First-principles data

Calculations on a tetragonal MnPd (001)/tetragonal PrSF (001) stack with r2SCAN+rVV10 (remark: this method failed a lab check: work of separation) yield a work of separation W$_{sep}$ of 1.51 J m⁻².
Calculations on VSbO$_5$ (space group No. 15) (evaluated at temperature T = 600 K) with DFT (r2SCAN) yield a 100 × F$_{cubic}$/F$_{harmonic}$ at classical thermal displacements of 21, a percent 4-phonon contribution to τ⁻¹ of heat-carrying phonons of 40 and a 100 × κ$_C$/(κ$_P$ + κ$_C$) of 25.
With r2SCAN + spin-orbit coupling, we obtain for LiMnInF$_6$ (space group No. 102) a magnetic anisotropy constant K of 0.0022 MJ/m³ and a magnetic anisotropy energy (MAE) of 0.0015 meV per magnetic atom.
With DFT (r2SCAN), we obtain for Ir-193 Mossbauer data on SrIrGa (space group No. 129) a nuclear quadrupole splitting of Ir of 3.95 mm/s, an EFG tensor eigenvalue V$_{zz}$ for Ir of 25.6 ×10²¹ V/m² and an asymmetry parameter of the electric field gradient at Ir of 0.00.
With r2SCAN+rVV10 shifted to the HSE06 gap, we obtain for Cs$_8$I$_3$Br$_4$ (space group No. 12) a refractive index at 589 nm for light polarized along a of 1.47, an index of refraction along b at a wavelength of 589 nm of 1.49 and a refractive index n for 589 nm light polarised normal to (001) of 1.54.
Calculations on hole-type charge carriers in SnGeTe$_2$ (space group No. 62) with HSE06 + spin-orbit coupling yield a thermoelectric power (TEP) at room temperature with doping of 1e+18 per cubic centimetre of 505 μV/K, a thermoelectric power (TEP) at room temperature with doping of 1e+19 per cubic centimetre of 307 μV/K, a thermoelectric power (TEP) at room temperature with doping of 1e+20 per cubic centimetre of 123 μV/K and a thermoelectric power (TEP) at room temperature with doping of 1e+21 per cubic centimetre of 38 μV/K.
With DFT (r2SCAN), we obtain for Ca2NbO3N (space group Cmc21) a polaronic electron mass of 1.6 m0.
Calculations on Nb on Th's site in K3NaTh2O6 (space group C2/c) (site 4e at 0 0.25 0.25, in the growth that favours it most) with r2SCAN with HSE06 band edges yield an E$_{form}$ (E$_F$ at midgap) of 0.31 eV.
Calculations on CsAuTe$_3$ (space group No. 15) with r2SCAN+rVV10 yield an EFG tensor eigenvalue V$_{zz}$ for Au of -42.5 ×10²¹ V/m² and an asymmetry parameter of the electric field gradient at Au of 0.01.
Calculations on CrCo$_2$Pd$_9$ (space group No. 123) with r2SCAN + spin-orbit coupling yield a magnetic anisotropy constant K of 0.083 MJ/m³ and a magnetic anisotropy energy (MAE) of 0.030 meV per magnetic atom.
With r2SCAN with HSE06's shift, we obtain for non-crystalline As$_{0.07}$Sb$_{0.09}$Se$_{0.84}$ a calculated E$_{Tauc}$ of 1.554 eV and an index of refraction at 1550 nm of 2.729.
With DFT (r2SCAN), we obtain for Ba6RhPt2 (space group Pnnm) an EFG tensor eigenvalue V$_{zz}$ for Pt of -2.50 ×10²¹ V/m² and an asymmetry parameter of the electric field gradient at Pt of 0.60.
Calculations on AlTa$_3$(PO$_4$)$_6$ (space group No. 146) (evaluated at temperature T = 300 K) with DFT (r2SCAN) yield a percent 4-phonon contribution to τ⁻¹ of heat-carrying phonons of 12 and a 100 × κ$_C$/(κ$_P$ + κ$_C$) of 34.
Calculations on interstitial H in MgZn7O8 (space group Cm) (in the growth that favours it most) with r2SCAN with HSE06 band edges yield an energy of formation for net charge +1 with the electron chemical potential at the VBM of -0.92 eV.
With DFT (r2SCAN), we obtain for the 193Ir Mössbauer spectrum of Y2IrAs (space group Amm2) a nuclear quadrupole splitting of Ir of 3.78 mm/s, an EFG tensor eigenvalue V$_{zz}$ for Ir of 24.3 ×10²¹ V/m² and an asymmetry parameter of the electric field gradient at Ir of 0.21.
With r2SCAN + spin-orbit coupling, we obtain for TaS5 (space group P21/m) (remark: The undoped crystal's own electrons and holes change the coefficient by 10 μV/K or more up to 10²¹ per cm³ at 300 K, up to 10²¹ at 600 K and up to 10²¹ at 900 K, and the second set's often at heavier doping and lower temperature too. Those values, of which some even have their sign reversed, hang on the overlap, and on giving electrons and holes the same relaxation time. r2SCAN can close a real gap. HSE06 gives these bands no gap) a 600 K undoped thermopower along the axis of third-highest σ of -7 μV/K.
With r2SCAN + spin-orbit coupling, we obtain for La$_2$MnPd$_9$ (space group No. 123) a magnetic anisotropy constant K of 0.015 MJ/m³ and a magnetic anisotropy energy (MAE) of 0.020 meV per magnetic atom.
With DFT (r2SCAN), we obtain for Sc$_8$RhAu$_2$ (space group No. 12) an EFG tensor eigenvalue V$_{zz}$ for Au of -18.7 ×10²¹ V/m², an asymmetry parameter of the electric field gradient at Au of 0.52, an Au quadrupolar coupling magnitude of 247 MHz and a highest-frequency Au NQR line of 129 MHz.
With r2SCAN with HSE06 band edges, we obtain for an oxygen vacancy in Ba$_2$Nb$_2$O$_7$ (space group No. 36) (4a site (0, 0.3, 0.21), most favorable growth conditions for the defect) (remark: further charges may be stable) an energy of formation for net charge 0 with the electron chemical potential at the VBM of 1.93 eV.
Calculations on Hf$_2$V$_3$Ir (space group No. 166) with DFT (r2SCAN) yield an EFG tensor eigenvalue V$_{zz}$ for Hf of -8.28 ×10²¹ V/m², a Hf quadrupolar coupling magnitude of 674 MHz and a highest-frequency Hf NQR line of 145 MHz.
With DFT (r2SCAN), we obtain for Ba$_2$LaPtO$_6$ (space group No. 225) a Curie temp. of 161 K, a quadratic spin-wave dispersion coefficient of 499 meV Å² and an A$_{exch}$ of 1.3 pJ/m.
Calculations on FeCl2 (space group C2/m) with r2SCAN+U+rVV10 shifted to the HSE06 gap yield a n$_∞$ of 1.89, an ε$_{inf}$ of 3.58, an index of refraction at 589 nm of 1.93, a Δn(λ → ∞) of 0.085, a refractive-index anisotropy at 589 nm of 0.097 and a V-number of 29. As measured, FeCl2 (lawrencite, R-3m) has a refractive index of 1.57 (at 589 nm).
With r2SCAN+rVV10 with HSE06 band edges, we obtain for a tellurium interstitial in Sn$_2$TeSe$_6$ (space group No. 12) (at the defect's most favorable μ limit) (remark: further charges may be stable) an energy of formation for net charge +3 with the electron chemical potential at the VBM of 0.21 eV and an energy of formation for net charge +2 with the electron chemical potential at the VBM of 0.27 eV.
With r2SCAN+U+rVV10, we obtain for MnAuBr$_4$ (space group No. 2) a maximum integrated spin magnetization within an atomic sphere of 4.42 Bohr magnetons.
Calculations on Sc$_5$CoPt$_2$In$_2$ (space group No. 127) with DFT (r2SCAN) yield an EFG tensor eigenvalue V$_{zz}$ for Co of 0.29 ×10²¹ V/m², a Co quadrupolar coupling magnitude of 2.92 MHz, a highest-frequency Co NQR line of 0.626 MHz, an EFG tensor eigenvalue V$_{zz}$ for Pt of -17.3 ×10²¹ V/m² and an asymmetry parameter of the electric field gradient at Pt of 0.68.
Calculations on KOsBr$_6$ (space group No. 166) with r2SCAN+rVV10 yield an EFG tensor eigenvalue V$_{zz}$ for Os of 2.99 ×10²¹ V/m² and an asymmetry parameter of the electric field gradient at Os of 0.00.
Calculations on La2NiPdO6 (space group R-3) with DFT (r2SCAN) yield a Néel temperature of 84 K, a T$_{MFA}$ of 110 K, a Weiss temperature θ$_W$ of -117 K, a magnon band width of 32 meV and a maximum magnon velocity of 21 km/s.
With r2SCAN+rVV10, we obtain for Mg$_3$Se$_2$S (space group No. 9) an rms displacement of Mg along the a axis at 298 K of 0.119 Å, a √⟨u_b²⟩ of Mg at 298 K of 0.118 Å, an rms thermal displacement of Mg atoms parallel to c at 298 K of 0.119 Å, an rms displacement of Se along the a axis at 298 K of 0.112 Å, a √⟨u_b²⟩ of Se at 298 K of 0.111 Å and an rms thermal displacement of Se atoms parallel to c at 298 K of 0.113 Å.
Calculations on TmPt$_2$Si (space group No. 62) with DFT (r2SCAN) yield an EFG tensor eigenvalue V$_{zz}$ for Pt of -16.5 ×10²¹ V/m², an asymmetry parameter of the electric field gradient at Pt of 0.40 and an asymmetry parameter of the electric field gradient at Si of 0.20.
With r2SCAN with HSE06 band edges, we obtain for iron on the hafnium site in Sr$_3$CaHf$_4$O$_{12}$ (space group No. 6) (2c lattice site at (0.49, 0.25, 0.97) in reduced coordinates) an E(0/1-) - E$_{VBM}$ of 1.94 eV, an E$_{CBM}$ - E(0/1-) of 3.97 eV, an E(1-/2-) - E$_{VBM}$ of 4.17 eV and an E$_{CBM}$ - E(1-/2-) of 1.74 eV.
Calculations on C$_6$H$_6$MnN$_4$S$_2$ (space group No. 14) with r2SCAN + spin-orbit coupling yield a magnetic anisotropy constant K of 0.0018 MJ/m³ and a magnetic anisotropy energy (MAE) of 0.0028 meV per magnetic atom.
Calculations on Ba$_3$SrN$_2$F$_2$ (space group No. 8) with DFT (r2SCAN) yield an rms atomic displacement of barium per Cartesian direction at 0 K of 0.040 Å, an rms atomic displacement of strontium per Cartesian direction at 0 K of 0.043 Å, an rms atomic displacement of nitrogen per Cartesian direction at 0 K of 0.072 Å and an rms atomic displacement of fluorine per Cartesian direction at 0 K of 0.079 Å.